Computed values

PtPdI8 (space group I41) by r2SCAN+rVV10 → density 6.16 g/cm³, energy above competing phases 15 meV/atom, cohesive energy 2.37 eV/atom
LiNiGa2 (space group Fm-3m) by r²SCAN → density 6.84 g/cm³, energy above competing phases 8 meV/atom, cohesive energy 3.36 eV/atom, states at Fermi level 0.23 per eV per atom
BeRbB3O6 (space group R3) by r2SCAN+rVV10 → density 2.75 g/cm³, energy above competing phases 66 meV/atom, cohesive energy 6.33 eV/atom
CdMoO6Se (space group P21) by r2SCAN+rVV10 → density 5.24 g/cm³, energy above competing phases 41 meV/atom, cohesive energy 4.55 eV/atom
AgCs2TeCl (space group P-6m2) by r²SCAN → density 4.47 g/cm³, energy above competing phases 10 meV/atom, cohesive energy 2.92 eV/atom
Cr7In2Co2S16 (space group R3m) by HSE06 → density 3.95 g/cm³
YLi5S4 (space group R3m) by r²SCAN → density 2.29 g/cm³, energy above competing phases 40 meV/atom, cohesive energy 4.10 eV/atom
tin dibromide (space group Pnnm) by r2SCAN+rVV10 → density 4.47 g/cm³, cohesive energy 2.92 eV/atom; vs measured: SnBr2 (Pnma): density 4.92 g/cm³, cohesive energy 2.71 eV per atom (heats of formation)
β-lead(II) tellurite by r²SCAN → density 7.36 g/cm³, energy above competing phases -10 meV/atom, cohesive energy 3.94 eV/atom; vs measured: PbTeO3 (tetragonal): density 7.54 g/cm³ (calculated from X-ray cell)
CaTl2GeTe4 (space group I-42m) by r2SCAN+rVV10 → density 6.57 g/cm³, cohesive energy 3.24 eV/atom
CrFeTlF6 (space group Imma) by r2SCAN+U → density 5.18 g/cm³, energy above competing phases 5 meV/atom
V2MoO8 (space group Cm) by r²SCAN → density 3.71 g/cm³, energy above competing phases 18 meV/atom, cohesive energy 5.73 eV/atom